Within HSE06, a substitutional Ir impurity at the Hf site in CdI2-type hafnium disulfide (remark: spin-orbit coupling matters here, and is left out; less sure for a partly filled d or f shell) is found to have an ε(0/-1) − E_v of 0.18 eV and an E_c − ε(0/-1) of 1.68 eV.
Cl_Se–V_Se complex with both defects in the same Se plane of free-standing monolayer 2H-MoSe2 was studied in HSE06 (remark: such values missed their lab check), where its ε(+1/0) − E_v equals 0.59 eV, its E_c − ε(+1/0) equals 1.39 eV, its vacuum-aligned ε(+1/0) equals -5.13 eV, its ε(0/-1) − E_v equals 1.62 eV, its E_c − ε(0/-1) equals 0.36 eV and its vacuum-aligned ε(0/-1) equals -4.10 eV.
Within DD-RSH-CAM, a substitutional Si impurity at the As site in ordered AlSb0.5As0.5 [No. 115] (an ordered alloy) (remark: spin-orbit coupling matters here, and is left out; may be too deep; this method missed its lab check) is found to have an ε(0/-1) − E_v of 0.26 eV and an E_c − ε(0/-1) of 1.16 eV.
A substitutional Mg impurity at the Si site paired with a substitutional Ga impurity at the Si site in 4H-silicon carbide (in its lowest form at each charge) was studied in HSE06 (remark: the spin is unsure; not checked against measurements), where its ε(0/-1) − E_v equals 0.67 eV, its pressure dependence of the (0/-1) level above E_V, d(E_T − E_V)/dP equals 1 meV/GPa and its linear pressure coefficient of E_CBM − ε(0/-1) equals 2 meV/GPa.
W adsorbed on free-standing single-layer 2H-WSe2 with 2% biaxial compressive strain was studied in rev-vdW-DF2 (remark: the same atoms are lower as another defect; its spin or shape changed in this method; such values missed their lab check), where its ε(+1/0) − E_v equals 0.27 eV, its E_c − ε(+1/0) equals 1.28 eV, its vacuum-aligned ε(+1/0) equals -4.97 eV, its ε(0/-1) − E_v equals 1.63 eV, its E_c − ε(0/-1) equals -0.08 eV and its vacuum-aligned ε(0/-1) equals -3.61 eV.
Within HSE06, a substitutional Br impurity at the O site in YAG (YAG) [No. 230] (remark: a lower state may be missing; a charge may not be stable; the carriers may be the host's own; the host's gap may be too narrow; this method missed its lab check) is found to have an ε(0/-1) − E_v of 5.96 eV and an E_c − ε(0/-1) of 0.33 eV.
Within DD-RSH-CAM, a substitutional K impurity at the Ge site in rutile germanium dioxide (remark: a charge may not be stable; the host's gap may be too wide) is found to have an ε(-1/-2) − E_v of 2.73 eV, an E_c − ε(-1/-2) of 2.46 eV, an ε(-2/-3) − E_v of 2.85 eV and an E_c − ε(-2/-3) of 2.34 eV.
Within HSE06, a substitutional Al impurity at the Hf site paired with a substitutional Al impurity at the Hf site in monoclinic hafnium oxide [No. 14] (net spin 2 μB at charge +2 and 1 μB at charge +1) (remark: the same atoms are lower as another defect; the host itself traps this carrier about as well) is found to have an ε(+2/+1) − E_v of 0.37 eV and an E_c − ε(+2/+1) of 5.35 eV.
Within r²SCAN with HSE06 band edges, a substitutional Se impurity at the O site in trigonal yttrium oxyfluoride (remark: the host's gap may be too narrow) is found to have an ε(+2/0) − E_v of 1.97 eV and an E_c − ε(+2/0) of 4.67 eV.
Within r²SCAN, a Ga vacancy paired with a substitutional Zr impurity at the Ga site in beta-gallium oxide [No. 12] (on the Ga site with 4 O neighbours at a mean 1.84 Å and the Ga site with 6 O neighbours at a mean 2.00 Å, net spin 1 μB at charge -1 and 0 μB at charge -2, in a metastable form at charge -1 and -2) (remark: one charge is never the lowest (negative U); this method missed its lab check) is found to have an ε(-1/-2) − E_v of 1.23 eV and an E_c − ε(-1/-2) of 1.79 eV.
A substitutional Au impurity at the Sn site in rutile tin dioxide [No. 136] (in its lowest form at each charge) was studied in r²SCAN (remark: the spin is unsure; one charge would lose its carrier to a band; not checked against measurements), where its ε(0/-1) − E_v equals 1.83 eV, its pressure dependence of the (0/-1) level above E_V, d(E_T − E_V)/dP equals 36 meV/GPa and its linear pressure coefficient of E_CBM − ε(0/-1) equals 18 meV/GPa.
A substitutional Li impurity at the Ga site in luzonite Ga0.75Al0.25As (an ordered alloy) was studied in HSE06 (remark: may be too deep), where its ε(0/-1) − E_v equals 0.15 eV and its E_c − ε(0/-1) equals 1.53 eV.
Within r²SCAN, an Al self-interstitial in alpha-alumina (net spin 1 μB at charge +2 and 0 μB at charge +1) (remark: one charge is never the lowest (negative U); this method missed its lab check) is found to have an ε(+2/+1) − E_v of 5.57 eV and an E_c − ε(+2/+1) of 1.58 eV.
P on Se's site in rhombohedral Bi2Se3 [R-3m] (on the 6c site with 3 Bi neighbours at a mean 2.85 Å) was studied in HSE06 (remark: spin-orbit coupling matters here, and is left out; a charge may not be stable; an unsure finite-size correction; this method missed its lab check), where its ε(+5/-1) − E_v equals 0.30 eV and its E_c − ε(+5/-1) equals 0.54 eV.
A Ta interstitial in zinc-blende boron nitride was studied in G0W0 from r²SCAN + r²SCAN relaxation energies (remark: a lower state may be missing; spin-orbit coupling matters here, and is left out; less sure for a partly filled d or f shell; an unsure finite-size correction; the host's gap may be too narrow; the guest may have taken a host atom's site; not converged with the cell's size; not checked against measurements), where its ε(+5/+3) − E_v equals 0.71 eV.